Relaxed structures from a DFT study of WO2Cl2 adsorbed on Si-terminated tetragonal WSi2(112) precovered with 12.1 O per nm²

They can include metastable forms and reference structures, such as a clean host or a free molecule. Learned potentials proposed many of the starting structures, and made any amorphous part.

A slab (Cl2O17Si60W25), relaxed in rev-vdW-DF2 with the first 48 atoms held:
104
Lattice="12.8777 0 0 -3.2607 9.6582 0 0 0 27.5" pbc="T T F"
Si 3.079 3.092 6
Si 9.518 3.092 6
Si -0.154 6.311 6
Si 6.285 6.311 6
Si 3.051 9.531 6
Si 9.49 9.531 6
Si 5.51 2.3 6.67
Si 11.949 2.3 6.67
Si 2.276 5.519 6.67
Si 8.715 5.519 6.67
Si -0.957 8.739 6.67
Si 5.482 8.739 6.67
W 1.479 1.485 7.322
W 7.918 1.485 7.322
W 4.685 4.705 7.322
W 11.124 4.705 7.322
W 1.451 7.924 7.322
W 7.89 7.924 7.322
Si 3.887 0.671 7.973
Si 10.326 0.671 7.973
Si 0.654 3.89 7.973
Si 7.093 3.89 7.973
Si 3.86 7.109 7.973
Si 10.299 7.109 7.973
Si 3.085 3.098 8.643
Si 9.524 3.098 8.643
Si -0.148 6.317 8.643
Si 6.29 6.317 8.643
Si 3.057 9.537 8.643
Si 9.496 9.537 8.643
W 5.493 2.283 9.294
W 11.932 2.283 9.294
W 2.26 5.503 9.294
W 8.699 5.503 9.294
W -0.973 8.722 9.294
W 5.465 8.722 9.294
Si 1.462 1.468 9.946
Si 7.901 1.468 9.946
Si 4.668 4.688 9.946
Si 11.107 4.688 9.946
Si 1.435 7.907 9.946
Si 7.874 7.907 9.946
Si 3.893 0.676 10.616
Si 10.332 0.676 10.616
Si 0.66 3.896 10.616
Si 7.099 3.896 10.616
Si 3.866 7.115 10.616
Si 10.304 7.115 10.616
W 3.076 3.101 11.23
W 9.523 3.091 11.194
W -0.141 6.304 11.198
W 6.283 6.319 11.225
W 3.058 9.523 11.197
W 9.489 9.54 11.228
Si 5.51 2.344 12.001
Si 8.711 5.568 11.999
Si -0.955 8.781 11.993
Si 11.845 2.255 12.086
Si 2.185 5.46 12.052
Si 5.395 8.681 12.064
Si 8.017 1.509 12.541
Si 1.556 7.949 12.543
Si 1.579 1.528 12.594
Si 4.796 4.746 12.584
Si 11.233 4.73 12.554
Si 7.997 7.961 12.582
W 3.991 0.686 13.122
W 7.207 3.903 13.114
W 10.413 7.117 13.112
W 10.261 0.584 13.247
W 0.611 3.817 13.289
W 3.817 7.034 13.275
O 5.874 0.697 14.514
O 9.103 3.921 14.499
O -0.621 7.162 14.545
Si 3.707 2.571 14.647
Si -2.851 8.996 14.556
Si 2.275 5.461 14.689
Si 6.878 5.749 14.679
Si 5.494 8.666 14.705
O 12.125 0.533 14.762
Si 6.493 2.285 14.915
O 2.516 3.743 14.872
Si 9.672 5.508 14.919
O 5.701 6.939 14.871
Si -0.002 8.738 14.899
Si 9.375 2.287 14.986
Si -0.343 5.518 15.027
Si 2.87 8.726 15.017
Si -0.631 2.265 15.072
O 5.024 2.857 15.623
O 8.204 6.057 15.638
O -1.551 9.334 15.644
O 7.892 2.087 15.829
O 1.382 8.522 15.839
O 10.791 2.465 15.882
O 11.061 5.312 15.86
O 1.098 5.722 15.885
O 4.302 8.924 15.888
O 0.427 2.064 16.478
W 1.087 0.87 17.66
Cl 3.325 0.944 17.874
Cl 9.507 8.625 17.881
O 0.673 1.566 19.151

A slab (Cl2O17Si60W25), relaxed in rev-vdW-DF2 with the first 48 atoms held:
104
Lattice="12.8777 0 0 -3.2607 9.6582 0 0 0 27.5" pbc="T T F"
Si 3.079 3.092 6
Si 9.518 3.092 6
Si -0.154 6.311 6
Si 6.285 6.311 6
Si 3.051 9.531 6
Si 9.49 9.531 6
Si 5.51 2.3 6.67
Si 11.949 2.3 6.67
Si 2.276 5.519 6.67
Si 8.715 5.519 6.67
Si -0.957 8.739 6.67
Si 5.482 8.739 6.67
W 1.479 1.485 7.322
W 7.918 1.485 7.322
W 4.685 4.705 7.322
W 11.124 4.705 7.322
W 1.451 7.924 7.322
W 7.89 7.924 7.322
Si 3.887 0.671 7.973
Si 10.326 0.671 7.973
Si 0.654 3.89 7.973
Si 7.093 3.89 7.973
Si 3.86 7.109 7.973
Si 10.299 7.109 7.973
Si 3.085 3.098 8.643
Si 9.524 3.098 8.643
Si -0.148 6.317 8.643
Si 6.29 6.317 8.643
Si 3.057 9.537 8.643
Si 9.496 9.537 8.643
W 5.493 2.283 9.294
W 11.932 2.283 9.294
W 2.26 5.503 9.294
W 8.699 5.503 9.294
W -0.973 8.722 9.294
W 5.465 8.722 9.294
Si 1.462 1.468 9.946
Si 7.901 1.468 9.946
Si 4.668 4.688 9.946
Si 11.107 4.688 9.946
Si 1.435 7.907 9.946
Si 7.874 7.907 9.946
Si 3.893 0.676 10.616
Si 10.332 0.676 10.616
Si 0.66 3.896 10.616
Si 7.099 3.896 10.616
Si 3.866 7.115 10.616
Si 10.304 7.115 10.616
W -0.175 6.296 11.196
W 6.289 6.284 11.238
W 3.072 9.508 11.182
W 9.471 9.552 11.22
W 3.08 3.111 11.278
W 9.492 3.094 11.317
Si 5.56 2.265 11.919
Si 2.141 5.529 12.039
Si 5.467 8.652 12.028
Si -0.991 8.756 11.971
Si 11.931 2.232 12.053
Si 8.641 5.591 12.104
Si 1.5 7.941 12.52
Si 1.515 1.43 12.565
Si 7.962 1.455 12.58
Si 4.727 4.788 12.557
Si 7.997 7.982 12.623
Si 11.242 4.793 12.727
W 4.03 0.65 13.077
W 10.294 0.626 13.247
W 3.819 7.111 13.236
W 10.412 7.175 13.186
W 0.647 3.859 13.293
W 7.044 3.817 13.45
Si 3.119 2.765 13.72
Si 9.546 3.488 13.8
O 5.814 0.517 14.421
O -0.451 7.262 14.406
Si 12.057 2.062 14.621
Si 5.577 2.17 14.621
O 2.42 3.914 14.669
O 10.389 2.346 14.787
O 5.675 6.934 14.788
Si 5.118 8.496 14.936
Si -0.053 8.859 14.945
Si 2.807 5.552 15.013
Si -0.002 5.703 15.038
O 6.338 9.527 14.959
O 12.26 0.499 15.08
Si 2.693 8.609 15.12
Si 5.604 5.323 15.205
Si -2.856 8.802 15.156
O 0.084 3.181 15.285
Si 10.17 6.309 15.609
O -1.395 9.384 15.736
O 1.432 5.888 15.865
O 1.26 8.575 15.94
W 7.825 3.965 15.961
O 4.131 5.225 15.952
O -1.258 5.651 16.121
O 4.013 8.77 16.148
O 9.201 5.093 16.272
O 9.603 7.696 16.362
Cl 4.999 2.277 16.64
O 6.522 5.071 16.621
Cl 8.323 2.06 17.033

A slab (Cl2O17Si60W25), relaxed in rev-vdW-DF2 with the first 48 atoms held:
104
Lattice="12.8777 0 0 -3.2607 9.6582 0 0 0 27.5" pbc="T T F"
Si 3.079 3.092 6
Si 9.518 3.092 6
Si -0.154 6.311 6
Si 6.285 6.311 6
Si 3.051 9.531 6
Si 9.49 9.531 6
Si 5.51 2.3 6.67
Si 11.949 2.3 6.67
Si 2.276 5.519 6.67
Si 8.715 5.519 6.67
Si -0.957 8.739 6.67
Si 5.482 8.739 6.67
W 1.479 1.485 7.322
W 7.918 1.485 7.322
W 4.685 4.705 7.322
W 11.124 4.705 7.322
W 1.451 7.924 7.322
W 7.89 7.924 7.322
Si 3.887 0.671 7.973
Si 10.326 0.671 7.973
Si 0.654 3.89 7.973
Si 7.093 3.89 7.973
Si 3.86 7.109 7.973
Si 10.299 7.109 7.973
Si 3.085 3.098 8.643
Si 9.524 3.098 8.643
Si -0.148 6.317 8.643
Si 6.29 6.317 8.643
Si 3.057 9.537 8.643
Si 9.496 9.537 8.643
W 5.493 2.283 9.294
W 11.932 2.283 9.294
W 2.26 5.503 9.294
W 8.699 5.503 9.294
W -0.973 8.722 9.294
W 5.465 8.722 9.294
Si 1.462 1.468 9.946
Si 7.901 1.468 9.946
Si 4.668 4.688 9.946
Si 11.107 4.688 9.946
Si 1.435 7.907 9.946
Si 7.874 7.907 9.946
Si 3.893 0.676 10.616
Si 10.332 0.676 10.616
Si 0.66 3.896 10.616
Si 7.099 3.896 10.616
Si 3.866 7.115 10.616
Si 10.304 7.115 10.616
W 3.077 3.105 11.22
W 9.528 3.085 11.194
W -0.146 6.308 11.197
W 6.285 6.322 11.222
W 3.063 9.522 11.197
W 9.486 9.541 11.21
Si 5.504 2.349 11.998
Si 8.714 5.572 12.007
Si -0.984 8.801 12.019
Si 11.854 2.247 12.053
Si 2.184 5.464 12.051
Si 5.398 8.679 12.052
Si 8.025 1.504 12.545
Si 11.221 4.745 12.55
Si 1.551 7.952 12.547
Si 1.592 1.533 12.588
Si 4.796 4.747 12.577
Si 8.018 7.97 12.6
W 4.001 0.687 13.111
W 7.204 3.892 13.108
W 10.398 7.13 13.135
W 10.292 0.589 13.276
W 0.609 3.817 13.278
W 3.819 7.034 13.275
O 5.883 0.694 14.5
O 9.09 3.89 14.486
O -0.598 7.135 14.506
Si 11.971 2.203 14.692
Si 3.675 2.53 14.679
Si 2.266 5.447 14.693
Si 6.856 5.731 14.652
Si 5.489 8.663 14.688
O 12.207 0.513 14.823
Si 6.472 2.283 14.916
O 2.505 3.729 14.873
Si 9.652 5.484 14.888
O 5.699 6.936 14.863
Si 0.004 8.732 14.906
Si 9.348 2.27 15.023
Si -0.354 5.508 15.022
Si 2.874 8.726 15.019
Si -2.887 8.822 15.015
O 5.003 2.834 15.636
O 8.175 5.996 15.626
O -1.4 9.284 15.663
O 7.865 2.085 15.848
O 1.399 8.526 15.84
O 10.787 2.488 15.882
O 11.034 5.33 15.865
O 1.085 5.708 15.89
O 4.313 8.928 15.883
O 9.359 8.308 16.614
W 9.72 7.74 18.279
Cl -0.957 7.54 18.569
Cl 8.755 5.79 18.798
O 9.173 8.897 19.395

A slab (Cl2O17Si60W25), relaxed in rev-vdW-DF2 with the first 48 atoms held:
104
Lattice="12.8777 0 0 -3.2607 9.6582 0 0 0 27.5" pbc="T T F"
Si 3.079 3.092 6
Si 9.518 3.092 6
Si -0.154 6.311 6
Si 6.285 6.311 6
Si 3.051 9.531 6
Si 9.49 9.531 6
Si 5.51 2.3 6.67
Si 11.949 2.3 6.67
Si 2.276 5.519 6.67
Si 8.715 5.519 6.67
Si -0.957 8.739 6.67
Si 5.482 8.739 6.67
W 1.479 1.485 7.322
W 7.918 1.485 7.322
W 4.685 4.705 7.322
W 11.124 4.705 7.322
W 1.451 7.924 7.322
W 7.89 7.924 7.322
Si 3.887 0.671 7.973
Si 10.326 0.671 7.973
Si 0.654 3.89 7.973
Si 7.093 3.89 7.973
Si 3.86 7.109 7.973
Si 10.299 7.109 7.973
Si 3.085 3.098 8.643
Si 9.524 3.098 8.643
Si -0.148 6.317 8.643
Si 6.29 6.317 8.643
Si 3.057 9.537 8.643
Si 9.496 9.537 8.643
W 5.493 2.283 9.294
W 11.932 2.283 9.294
W 2.26 5.503 9.294
W 8.699 5.503 9.294
W -0.973 8.722 9.294
W 5.465 8.722 9.294
Si 1.462 1.468 9.946
Si 7.901 1.468 9.946
Si 4.668 4.688 9.946
Si 11.107 4.688 9.946
Si 1.435 7.907 9.946
Si 7.874 7.907 9.946
Si 3.893 0.676 10.616
Si 10.332 0.676 10.616
Si 0.66 3.896 10.616
Si 7.099 3.896 10.616
Si 3.866 7.115 10.616
Si 10.304 7.115 10.616
W 3.077 3.102 11.223
W 9.528 3.086 11.196
W -0.144 6.303 11.197
W 6.282 6.322 11.224
W 3.059 9.525 11.197
W 9.488 9.54 11.223
Si 11.86 2.244 12.048
Si 5.501 2.346 12.007
Si 8.708 5.561 12.005
Si -0.965 8.784 12.005
Si 2.19 5.463 12.061
Si 5.381 8.685 12.071
Si 8.02 1.511 12.544
Si 11.226 4.73 12.547
Si 1.551 7.947 12.539
Si 1.592 1.527 12.581
Si 4.796 4.747 12.583
Si 7.999 7.965 12.58
W 3.994 0.677 13.118
W 7.199 3.895 13.121
W 10.403 7.118 13.117
W 10.286 0.6 13.266
W 0.615 3.814 13.274
W 3.816 7.036 13.275
O 5.898 0.682 14.514
O 9.071 3.913 14.509
O -0.603 7.129 14.503
Si 11.96 2.233 14.684
Si 3.678 2.522 14.691
Si 2.286 5.445 14.705
Si 6.874 5.738 14.679
Si -2.807 8.965 14.674
O 12.162 0.508 14.848
Si 5.616 8.679 14.813
Si 6.475 2.276 14.93
O 2.511 3.724 14.869
Si 9.665 5.505 14.922
O 5.702 6.946 14.85
Si -0.022 8.723 14.914
Si 9.344 2.289 15.012
Si -0.344 5.502 15.022
Si 2.83 8.701 14.978
O 5.006 2.823 15.642
O 8.196 6.056 15.633
O -1.485 9.277 15.63
O 7.877 2.05 15.842
O 11.058 5.302 15.847
O 1.375 8.516 15.834
O 10.782 2.5 15.869
O 1.093 5.703 15.881
O 4.274 8.852 15.931
Cl 6.804 8.926 17.071
Cl 3.324 6.844 18.043
W 4.714 8.636 18.19
O 7.077 0.397 18.488
O 5.495 8.312 19.678

A slab (Cl2O17Si60W25), relaxed in rev-vdW-DF2 with the first 48 atoms held:
104
Lattice="12.8777 0 0 -3.2607 9.6582 0 0 0 27.5" pbc="T T F"
Si 3.079 3.092 6
Si 9.518 3.092 6
Si -0.154 6.311 6
Si 6.285 6.311 6
Si 3.051 9.531 6
Si 9.49 9.531 6
Si 5.51 2.3 6.67
Si 11.949 2.3 6.67
Si 2.276 5.519 6.67
Si 8.715 5.519 6.67
Si -0.957 8.739 6.67
Si 5.482 8.739 6.67
W 1.479 1.485 7.322
W 7.918 1.485 7.322
W 4.685 4.705 7.322
W 11.124 4.705 7.322
W 1.451 7.924 7.322
W 7.89 7.924 7.322
Si 3.887 0.671 7.973
Si 10.326 0.671 7.973
Si 0.654 3.89 7.973
Si 7.093 3.89 7.973
Si 3.86 7.109 7.973
Si 10.299 7.109 7.973
Si 3.085 3.098 8.643
Si 9.524 3.098 8.643
Si -0.148 6.317 8.643
Si 6.29 6.317 8.643
Si 3.057 9.537 8.643
Si 9.496 9.537 8.643
W 5.493 2.283 9.294
W 11.932 2.283 9.294
W 2.26 5.503 9.294
W 8.699 5.503 9.294
W -0.973 8.722 9.294
W 5.465 8.722 9.294
Si 1.462 1.468 9.946
Si 7.901 1.468 9.946
Si 4.668 4.688 9.946
Si 11.107 4.688 9.946
Si 1.435 7.907 9.946
Si 7.874 7.907 9.946
Si 3.893 0.676 10.616
Si 10.332 0.676 10.616
Si 0.66 3.896 10.616
Si 7.099 3.896 10.616
Si 3.866 7.115 10.616
Si 10.304 7.115 10.616
W 3.104 3.094 11.231
W 9.526 3.083 11.201
W -0.151 6.3 11.195
W 6.277 6.342 11.197
W 3.055 9.531 11.18
W 9.462 9.528 11.351
Si 8.781 5.47 11.934
Si 5.504 2.317 12.004
Si 11.814 2.361 12.011
Si 2.21 5.473 12.05
Si -0.967 8.681 12.061
Si 5.314 8.724 12.189
Si 7.97 1.567 12.542
Si 4.864 4.7 12.532
Si 1.598 7.913 12.521
Si 7.715 8.095 12.516
Si 1.652 1.484 12.593
Si 11.257 4.752 12.612
W 3.998 0.601 13.124
W 7.201 3.933 13.114
W 0.702 3.856 13.183
W 3.834 7.003 13.228
W 10.378 7.052 13.308
W 10.219 0.709 13.393
Si -0.168 0.683 13.837
O 8.265 7.322 13.924
O 5.821 0.72 14.474
O 9.127 3.813 14.523
O -0.524 6.94 14.514
Si 7.224 6.017 14.611
Si 3.525 2.346 14.719
Si 6.258 2.374 14.881
O 2.304 3.468 14.912
O 5.936 7.054 14.93
Si 0.201 8.52 14.92
Si 2.972 8.771 14.893
Si 2.04 5.141 14.962
O 3.376 6.025 14.965
Si 9.025 2.262 15.132
Si -0.379 5.319 15.098
Si 9.739 5.327 15.098
Si 5.823 8.713 15.184
Si -2.494 8.593 15.335
O 4.806 2.812 15.641
O 1.614 8.311 15.765
O 4.315 8.934 15.831
W 11.131 0.753 15.911
O 7.549 2.138 15.892
O 8.335 5.796 15.87
O 11.11 5.038 15.986
O -1.019 8.982 15.959
O 0.932 5.446 16.148
O 10.073 2.209 16.447
O 6.74 9.06 16.554
Cl 0.041 2.062 16.713
Cl 9.314 8.531 17.154

A slab (O15Si60W24), relaxed in rev-vdW-DF2 with the first 48 atoms held:
99
Lattice="12.8777 0 0 -3.2607 9.6582 0 0 0 27.5" pbc="T T F"
Si 3.079 3.092 6
Si 9.518 3.092 6
Si -0.154 6.311 6
Si 6.285 6.311 6
Si 3.051 9.531 6
Si 9.49 9.531 6
Si 5.51 2.3 6.67
Si 11.949 2.3 6.67
Si 2.276 5.519 6.67
Si 8.715 5.519 6.67
Si -0.957 8.739 6.67
Si 5.482 8.739 6.67
W 1.479 1.485 7.322
W 7.918 1.485 7.322
W 4.685 4.705 7.322
W 11.124 4.705 7.322
W 1.451 7.924 7.322
W 7.89 7.924 7.322
Si 3.887 0.671 7.973
Si 10.326 0.671 7.973
Si 0.654 3.89 7.973
Si 7.093 3.89 7.973
Si 3.86 7.109 7.973
Si 10.299 7.109 7.973
Si 3.085 3.098 8.643
Si 9.524 3.098 8.643
Si -0.148 6.317 8.643
Si 6.29 6.317 8.643
Si 3.057 9.537 8.643
Si 9.496 9.537 8.643
W 5.493 2.283 9.294
W 11.932 2.283 9.294
W 2.26 5.503 9.294
W 8.699 5.503 9.294
W -0.973 8.722 9.294
W 5.465 8.722 9.294
Si 1.462 1.468 9.946
Si 7.901 1.468 9.946
Si 4.668 4.688 9.946
Si 11.107 4.688 9.946
Si 1.435 7.907 9.946
Si 7.874 7.907 9.946
Si 3.893 0.676 10.616
Si 10.332 0.676 10.616
Si 0.66 3.896 10.616
Si 7.099 3.896 10.616
Si 3.866 7.115 10.616
Si 10.304 7.115 10.616
W 3.096 3.091 11.232
W 9.509 3.086 11.187
W -0.144 6.288 11.205
W 6.283 6.346 11.199
W 3.054 9.524 11.183
W 9.483 9.549 11.341
Si 11.799 2.366 11.929
Si 8.771 5.469 11.929
Si 5.489 2.332 12.02
Si 2.218 5.455 12.065
Si -0.963 8.678 12.065
Si 5.34 8.697 12.106
Si 7.935 1.558 12.496
Si 1.601 7.91 12.545
Si 7.77 8.09 12.522
Si 1.647 1.45 12.574
Si 4.86 4.725 12.552
Si 11.267 4.737 12.62
W 4.011 0.6 13.135
W 7.198 3.935 13.141
W 10.18 0.716 13.24
W 0.688 3.791 13.218
W 3.851 7.03 13.245
W 10.389 7.041 13.273
O 8.272 7.318 13.936
Si -0.374 1.398 14.075
O 5.86 0.722 14.498
O 9.155 3.837 14.555
Si 7.248 6.042 14.636
O -0.538 6.945 14.599
Si -2.394 9.105 14.697
Si 8.942 2.201 14.778
Si 3.581 2.335 14.754
Si 5.699 8.737 14.789
Si 6.306 2.373 14.942
O 2.347 3.431 14.982
Si 2.042 5.095 14.977
O 3.35 6.017 14.959
O 5.964 7.083 14.975
Si 0.186 8.52 14.961
Si 2.991 8.776 14.958
Si -0.376 5.303 15.12
Si 9.755 5.352 15.122
O 4.853 2.777 15.713
O 1.601 8.353 15.828
O 4.403 8.978 15.831
O -1.142 9.135 15.807
O 7.677 2.095 15.876
O 8.358 5.833 15.9
O 11.114 5.005 16.008
O 0.939 5.411 16.166
